First-principles data

compound  space group  functional  lowest optical phonon frequency at Γ (imaginary shown as negative) [1/cm]
CuAuZr4  Cmmm, no. 65  MACE-MPA-0 (machine-learned potential)  41.42